First-principles data

- Br6Cs2RbV in Fm-3m: DFT-HSE06 calculated electronic band gap 2.87 eV
- Cu3Se2 in P-421m: DFT-HSE06 calculated electronic band gap 0.00 eV